Calculated properties

Bi2ZrWO8 (space group C2), neutral W-on-Bi antisite (site 2 of 2), 24-atom cell, from the pure elements; DFT (PBEsol) (remark: doubtful); E_f 2.28 eV
Ga₆NbTa (space group C2/m, no. 12); PET-OMAD-S (machine-learned potential); lowest ω_opt(Γ) (< 0 if imaginary) 88.74 1/cm
IrTiSi₂ (space group P2₁/m, no. 11), neutral missing Ir atom, 32-atom host supercell; TPSS; density of electronic states g(E) within roughly 0.4 eV on either side of the Fermi level 0.505 states/eV per atom
CdZnO2 (space group Cm), (010) surface, 6.8 Å film; DFT (r2SCAN); mean NN distance 1.972 Å; slab thickness between the outermost nuclei 5.535 Å; shortest interatomic distance d_min 1.874 Å
TlCsP₂S₆ (space group Imm2, no. 44), (100) surface plane, thickness t = 7.1 Å; DFT (PBEsol); E_vac − E_VBM 5.66 eV
NiAgIn (space group P3m1), (11-20) surface, 4.4 Å film; DFT (r2SCAN); work function Φ 4.38 eV
TiHfGe₂Te₈, 2D sheet; DFT (r2SCAN); heat of formation -0.46 eV atom⁻¹
ilmenite SnMgO₃, (0001) surface plane, thickness t = 14.1 Å; revPBE+D3(BJ); E_vac − E_VBM 6.28 eV
HfCdZnGeO₆ (space group R3, no. 146); DFT (LDA); directionally averaged hole effective mass (harmonic mean) 2.240 m_e
NbZr₂CN₂ (space group Imm2, no. 44), (010) surface plane, thickness t = 4.5 Å; DFT (r2SCAN); mean NN distance 2.178 Å; slab thickness between the outermost nuclei 2.359 Å; shortest interatomic distance d_min 2.100 Å
Pt (space group Fm3̄m, no. 225), neutral interstitial H atom, 27-atom supercell, elemental reference states; DFT (r2SCAN); E_f 0.72 eV
NiHfSi₂ (space group Pmn2₁, no. 31), (100) surface plane, thickness t = 7.7 Å; MACE-MPA-0 (machine-learned potential); specific surface energy 1.52 J m⁻²
Rb4PtPdC4 (space group P-3m1), (11-20) surface, 5.3 Å film; PBE0@PBE; calculated minimum direct energy gap 2.118 eV
Ga₈PAs₆Sb (space group Pmm2, no. 25), neutral P-on-Ga antisite (next to 3 As and 1 P), 32-atom supercell, elemental reference states; DFT (PBEsol); E_f 2.34 eV
Ti₂Zr₃N₅ (space group C2/m, no. 12); SevenNet-0 (machine-learned potential); heat of formation -1.71 eV atom⁻¹
Co₃Ti₃Ge₂Si (space group P3, no. 143), Pb at the Ge position (next to 6 Co and 3 Ti), 1 in every 6 substituted; DFT (LDA) (remark: doubtful: it includes the strain energy of another functional's geometry); substitution energy E_sub 2.22 eV